| Crystal | Space group | System | Theory | Remark | Stretching force constant between Ni and Si (the 3 nearest Si) [eV/Å²] | Stretching force constant between Ni and Ge (the 3 nearest Ge) [eV/Å²] | Stretching force constant between Ni and Si (the 4th nearest Si) [eV/Å²] |
|---|---|---|---|---|---|---|---|
| zinc-blende GeSi | F-43m | interstitial Ni, ordered model, neutral | DFT (PBEsol) | rough, as an atom is too loosely held to be harmonic | 3.8 | 3.1 | -0.2 |